First-principles data

homogeneous gas reaction in which SnH(CH3)3 and AlH3 swap ligands to yield SnH2(CH3)2 and AlH2(CH3) / ωB97X-D3(BJ) / Sn-H distance (new bond in the first product): 1.71 Å / Sn-H Mayer bond order (new bond in the first product): 0.94 / Hirshfeld charge on the Sn in the first product: 0.43 e / Al-C distance (new bond in the second product): 1.95 Å / Al-C Mayer bond order (new bond in the second product): 1.07 / Hirshfeld charge on the Al in the second product: 0.52 e